With r²SCAN+rVV10, we obtain for Sn4GeSe5 [Pnma] a mean atomic volume of 26.5 A^3/atom.
Calculations on Pd3Pt5Se8 [Pmmm, No. 47] with hybrid DFT (HSE06) yield a mean atomic volume of 21.7 A^3/atom.
With DFT (r2SCAN), we obtain for Li4ON2 [Imm2] a mean atomic volume of 9.3 A^3/atom.
Calculations on MgCd5Si6P12 [Pc] with HSEsol yield a mean atomic volume of 20.8 A^3/atom.
With DFT (r2SCAN), we obtain for CaMg5N6O2Ta2 [P4bm, No. 100] a mean atomic volume of 10.6 A^3/atom.
Calculations on ordered Ga0.75Al0.25P [P-43m, No. 215] with DFT (r2SCAN) yield a mean atomic volume of 20.4 A^3/atom.
With r²SCAN+rVV10, we obtain for Cu2HfSe3 [C2/m, No. 12] a mean atomic volume of 20.4 A^3/atom.
Calculations on F3OW [P212121, No. 19] with r²SCAN+U yield a mean atomic volume of 13.1 A^3/atom.